DFT results

At the r²SCAN level, HfZrTiN3 in P3m1, No. 156 shows a ΔHf of -1.90 eV/atom.
According to GGA-PBEsol, BeZnSn2N4 in I-4, No. 82 has a volume of 12.1 A^3/atom.
According to r²SCAN, IrNiSi2 in Pmn21, No. 31 has a crystal density of 9.627 g/cm3, a mean NN distance of 2.349 Å, a unit-cell parameter a of 3.447 Å, a unit cell dimension b of 5.226 Å, a cell length c of 5.881 Å and an avg. NN distance at the Ni site (10 neighbors) of 2.563 Å.
At the SevenNet-l3i5 (machine-learned potential) level, Cu2AgNi3O6 in C2/m, No. 12 (remark: doubtful: the cell is unstable against strain in DFT) shows a Hill shear modulus of 35.19 GPa, an E_Hill of 97.24 GPa, a νH of 0.382, a polycrystalline longitudinal elastic wave velocity vl of 5.243 km/s, a transverse elastic wave velocity in the polycrystal of 2.295 km/s and a Debye temperature (elastic) of 352.3 K.
According to rev-vdW-DF2, HfZrInN in P-3m1, No. 164 has a ΔHf of -1.20 eV/atom.
At the MACE-MPA-0 (machine-learned potential) level, VMnAl in I4mm, No. 107 shows a ΔHf of -0.35 eV/atom.
At the LDA level, Ti3Cu2 in I4/mmm, No. 139 (fixed Zr3Cu2 cell) shows a DOS within ~0.2 eV of EF of 1.380 states/eV per atom.
At the GGA-PBEsol level, AgCu2AlS4 in I-42m, No. 121 shows a ΔHf of -0.46 eV/atom.
According to r2SCAN+SOC, Lu2AsBi in R-3m (+1.2% biaxial strain in the (0001) plane) has a DOS within ~0.2 eV of EF of 0.146 states/eV per atom, an energy difference ΔE with respect to the unstrained lattice of 2.940 meV per atom and a mean biaxial stress (tension positive) of 1.492 GPa.
According to r2SCAN+SOC, InGa3Sb2As2 in Pmm2, No. 25 (remark: doubtful: it includes the strain energy of another functional's geometry) has a ΔHf of -0.30 eV/atom.
According to HISS, MgScNS in P4/mmm, No. 123 has a volume of 14.2 A^3/atom.
At the HSE level, BaSr2O3 in Immm, No. 71 shows a ΔHf of -2.67 eV/atom.
At the SCAN level, CoCuIn3 in P3m1, No. 156 (biaxially strained by +2% in the (11-20) plane) shows a DOS within ~0.2 eV of EF of 0.352 states/eV per atom.
According to AM05, Ta5W3 in Cmmm, No. 65 has a volume of 16.7 A^3/atom.
At the PET-OMat-S (machine-learned potential) level, MgZrN2 in I41/amd, No. 141 shows a ΔHf of -1.44 eV/atom.
At the GGA-PBEsol level, Sn2F3Br in Cmcm (on the lattice of Sn2F3I) shows a calculated smallest valence-to-conduction band gap at the same k-point of 2.787 eV.